[DFT (r2SCAN)] eulytine (Bi₄Si₃O₁₂), Cr dopant on a Si site, substitution level 1/6 (remark: doubtful: two programs disagree under PBEsol): ΔE_sub = 3.60 eV
[HISS] indium selenide (InSe) (Pmmn): electronic DOS in a window of about ±0.4 eV centered on the Fermi energy = 0.104 states/eV per atom
[DFT-PBEsol] Y-Zr-Zn compound YZr₂Zn (P4mm): min. optical phonon freq. at Γ (imag. as negative) = 97.52 cm^-1
[DFT-PBEsol] Ba-Au-Cu compound Ba₂Au₃Cu (Fmmm), neutral Au vacancy (site 2 of 2), 36-atom simulation cell: electronic DOS in a window of about ±0.4 eV centered on the Fermi energy = 0.414 states/eV per atom
[hybrid DFT (HSE06)] GeI2 (P-3m1), sheet, 4 layers: EA = 3.57 eV
[DFT-PBEsol] MgZnSe2 (Pmn21), (100) surface, 4.1 Å film: surface energy per unit area = 0.38 J m⁻²
[hybrid DFT (HSE06)] YAB (YAl₃B₄O₁₂), In dopant on a B site (site 1 of 2), substitution level 1/8: unit cell dimension a = 9.486 Å, c = 7.270 Å, doped-site bond distance d_avg, averaged over the 3 nearest neighbours = 1.952 Å, ΔV/V (per-atom volumes) = 5.200 %
[DFT-PBEsol] erbium manganese oxide (ErMnO₃) (Pnma), (100) surface plane, thickness t = 8.2 Å (remark: doubtful): avg. NN distance rNN = 1.953 Å, distance between the top and bottom atomic planes of the slab = 7.237 Å, shortest nearest-neighbor distance = 1.816 Å
[HISS] potassium lithium scandium chloride (K₂LiScCl₆) (I4/m), (100) surface plane, thickness t = 10.3 Å: EA = 2.75 eV
[hybrid DFT (HSE06)] Hg₂Zn₃Se₂Te₃ (Cm): theoretical maximum bandgap in the neighbourhood of the Fermi energy = 0.746 eV, theoretical HOMO-LUMO gap = 0.746 eV
[DD-r²SCANH] Ca8AuBi5 (I-4), neutral Bi-on-Ca antisite (site 2 of 2), 28-atom cell: M_tot per cell = 1 Bohr magnetons, largest on-site spin moment = 0.160 Bohr magnetons
[MS0] cadmium mercury sulfide (CdHg₅S₆) (P1), neutral Hg vacancy (site 3 of 3), 24-atom simulation cell: M_tot per cell = 0.000 Bohr magnetons, largest on-site spin moment = 0.114 Bohr magnetons
[WC] Co-Pd compound CoPd₃ (I4/mmm): theoretical VBM–CBM gap = 0.00 eV
[MACE-MPA-0 (machine-learned potential)] Cr-Ni compound CrNi₃ (P4/mmm), neutral Ni vacancy (next to 12 Ni), 36-atom host supercell, Cr-rich regime: formation energy E_f = 1.42 eV
[DFT (r2SCAN)] Au₂Cu₂AlIn₃Te₈ (C2): crystal density = 6.411 g/cm3, avg. NN distance rNN = 2.653 Å, unit cell dimension a = 8.879 Å, unit cell dimension b = 12.57 Å, c = 8.878 Å, β (conventional cell) = 90.00 deg
[DFT-PBEsol] Ga2Al2BAs5 (Cm), neutral B interstitial, 30-atom cell, from the pure elements: formation energy E_f = 1.87 eV